compound & space group & case & functional & result \\
\hline
AgAuSc & I4mm & - & DFT-HSE06 & DOS near EF (about ±0.2 eV) 0.281 states/eV per atom; Fermi-surface average of vF 6.790 10⁵ m/s; Voigt–Reuss–Hill shear modulus 49.61 GPa; Young's modulus (Voigt–Reuss–Hill average) 129.2 GPa; elastic constant C11 140.1 GPa; elastic constant C12 102.5 GPa \\
In2Rh & Fm-3m & - & DFT-r2SCAN & DOS near EF (about ±0.2 eV) 0.495 states/eV per atom; Fermi-surface average of vF 8.875 10⁵ m/s; Voigt–Reuss–Hill shear modulus 31.44 GPa; Young's modulus (Voigt–Reuss–Hill average) 85.88 GPa; elastic constant C11 148.4 GPa; elastic constant C12 86.01 GPa \\
CeCoGe3 & I4mm & -0.5% uniaxial strain along [100] & r2SCAN+SOC & DOS near EF (about ±0.2 eV) 1.200 states/eV per atom; energy relative to the unstrained structure 0.221 meV per atom; uniaxial stress (tension positive) -0.785 GPa \\
Al3CoNiRu & P4mm & - & DFT-PBEsol & DOS near EF (about ±0.2 eV) 0.399 states/eV per atom; Voigt–Reuss–Hill shear modulus 110.3 GPa; Young's modulus (Voigt–Reuss–Hill average) 277.7 GPa; elastic constant C11 292.1 GPa; elastic constant C12 146.0 GPa; elastic constant C13 128.5 GPa \\
MoSi2Ta & Pmm2 & - & MS1 & DOS near EF (about ±0.2 eV) 0.544 states/eV per atom; Fermi-surface average of vF 4.951 10⁵ m/s \\
Pd2PtSi2 & P4/mbm & - & DFT-r2SCAN & DOS near EF (about ±0.2 eV) 0.167 states/eV per atom \\
PrIrPt & Imma & -3% uniaxial strain along [100] & DFT (LDA) & DOS near EF (about ±0.2 eV) 3.239 states/eV per atom; spin polarisation in the vicinity of the Fermi level 76.21 %; highest spin moment of any atom 1.927 μ_B \\
Pd3Cu2Ge & Cmmm & -1% uniaxial strain along [010] & DFT-PBEsol & DOS near EF (about ±0.2 eV) 0.262 states/eV per atom; energy relative to the unstrained structure 0.472 meV per atom; uniaxial stress (tension positive) -1.196 GPa \\
BaNPt & P42/mmc & - & DFT-HSE06 & DOS near EF (about ±0.2 eV) 0.236 states/eV per atom \\
PdTa2 & I4/mcm & on the lattice of Ta2Ni & DFT-HSE06 & DOS near EF (about ±0.2 eV) 0.694 states/eV per atom \\
PdSi2Y3Zn3 & P-62m & - & vdW-DF-cx & DOS near EF (about ±0.2 eV) 0.442 states/eV per atom \\
GeSn & Pmm2 & - & DFT-PBEsol & DOS near EF (about ±0.2 eV) 0.095 states/eV per atom \\
GeSc4Se2Te & P2/m & - & optPBE-vdW & DOS near EF (about ±0.2 eV) 0.459 states/eV per atom \\
Ta2Ti3Mn & R-3m & - & AM05 & DOS near EF (about ±0.2 eV) 0.846 states/eV per atom \\
LuPt & Cmcm & on the lattice of YPt & rev-vdW-DF2 & DOS near EF (about ±0.2 eV) 0.641 states/eV per atom; Fermi-surface average of vF 4.969 10⁵ m/s \\
IrRu7 & P-6m2 & - & DFT-r2SCAN & DOS near EF (about ±0.2 eV) 0.741 states/eV per atom \\